formula  symmetry  theory  average hole effective mass [mₑ]
trigonal Mg2CdAs2 (magnesium cadmium arsenide)  P-3m1  r2SCAN+rVV10, averaged at 300 K  0.43
Si17N21  C2/m  r2SCAN, averaged at 300 K  0.87
rhombohedral K2Ce(BO3)2  R-3m  r2SCAN, averaged at 300 K  2.28
Li6CaMg2O6  R-3  r2SCAN, averaged at 300 K  2.25